Simulation summary

According to r²SCAN+rVV10 with HSE06 band edges, Fm-3m lithium fluoride (100) grown on R-3m strontium nitride bromide (0001) has a hole barrier from the film into the substrate of -3.35 eV and an electron barrier from the substrate into the film of 5.62 eV.
At the r2SCAN level, the (001) surface of HoCoNi2Be2 (Cmmm) shows a γ_surf of 2.15 J/m2.
At the r²SCAN+rVV10 level, P4_2/mnm ruthenium dioxide (100) on a P4/nmm tungsten trioxide (001) substrate shows a shortest distance across the interface of 1.90 Å and an interfacial dipole of -0.894 eV.
According to r2SCAN, monoclinic Ga2Ti2O7 (P2/m, No. 10) has an energy released on reaction with solid Cu of 0.00 eV per Cu atom and a relative mass increase Δm/m0 for the first Cu uptake step of 0.0 %.